First-principles data

Calculations on lead manganese iodide (PbMnI4) (#12) with DFT-HSE06 yield a computed band gap Eg of 3.24 eV.
Calculations on Ra3PuSe7 (Imm2) with DFT-HSE06 yield a computed band gap Eg of 1.26 eV.
Calculations on C20H32CoN10O8 (P-1) with r²SCAN+rVV10 yield a convex hull distance ΔE_hull of 274 meV per atom, an atomisation energy per atom of 4.52 eV atom⁻¹ and a crystallographic density Dx of 1.56 g/cm^3.
With r²SCAN+U, we obtain for strontium cadmium manganese fluoride (SrCd2MnF8) (#82) a Weiss temperature θW of -0.85 K.
With DFT-r2SCAN, we obtain for gadolinium bismuth oxide (GdBiO4) (#15) an elastic constant C11 of 256 GPa, an elastic constant C12 of 68.8 GPa, an elastic constant C13 of 136 GPa, an elastic constant C22 of 205 GPa, an elastic constant C23 of 86.7 GPa and an elastic constant C33 of 208 GPa.
With DFT-r2SCAN, we obtain for V2Ru5Rh (I4/mmm) an elastic constant C11 of 524 GPa, an elastic constant C12 of 132 GPa, an elastic constant C13 of 240 GPa, an elastic constant C33 of 410 GPa, an elastic constant C44 of 206 GPa and an elastic constant C66 of 93.6 GPa.
Calculations on BaCo3(CO3)4 (R3) with r²SCAN+U yield a Ba 5p electron count per atom (filled states) of 5.9, a DOS-weighted average of E − E_VBM over occupied Ba 5p states of -10.65 eV, a Co 3d electron count per atom (filled states) of 7.2, a DOS-weighted average of E − E_VBM over occupied Co 3d states of -2.55 eV, a C 2p electron count per atom (filled states) of 1.4 and a DOS-weighted average of E − E_VBM over occupied C 2p states of -6.63 eV.
Calculations on intermetallic Cu3Al (#47) with DFT-r2SCAN yield a CIELAB lightness of 84, a color coordinate a* of 15, a b* coordinate in CIELAB colour space of 11 and a C*ab of 19.
Calculations on C3H7NO2 (#33) with r²SCAN+rVV10 yield an average Bader volume per C atom of 7.0 Å³, an average Bader volume per H atom of 4.6 Å³, an average Bader volume per O atom of 17.0 Å³ and an average Bader volume per N atom of 12.8 Å³.
With DFT-r2SCAN, we obtain for intermetallic Zr7Bi2 (#189) a Zr 4d partial density of states at the Fermi level per eV per Zr atom of 0.80, a Bi 6s partial density of states at the Fermi level per eV per Bi atom of 0.006 and a Bi 6p partial density of states at the Fermi level per eV per Bi atom of 0.11.
With DFT-r2SCAN, we obtain for intermetallic Pt9Zn2Sn (#123) a formation energy of -0.37 eV atom⁻¹.
With DFT-r2SCAN, we obtain for intermetallic SrGa2Al2 (#139) an unscreened free-carrier plasma energy ħω_p of 5.11 eV, a smallest eigenvalue of the unscreened plasma frequency tensor of 2.98 eV, a lowest bulk plasmon energy of 12.79 eV, a plasmonic FOM (−Re ε/Im ε) at 633 nm of 0.03, an absorptance averaged over the solar spectrum in the opaque limit of 37 % and a visible light transmittance of a 10 nm film of 17 %.